First-principles data

HISS gives interstitial oxygen near the 4H-SiC(0001)/Al2O3 interface (4.6 Å into the amorphous Al2O3 from interface 2, the C face, (000-1), of 4H-SiC against Al2O3, bonded to 3 Al at charge -2) (remark: one site in one model; shallow levels aren't counted) a stable charge across the gap of 4H-SiC of -2 e.
r2SCAN predicts that C on Si's site near the interface of nitrided SiO2 on the polar faces of 4H-SiC (6.4 Å into the 4H-SiC from interface 2, the C face, (000-1), of 4H-SiC against nitrided SiO2, at a site bonded to 4 C) (remark: one site in one model; shallow levels aren't counted) has a stable charge across the gap of 4H-SiC of 0.00 e.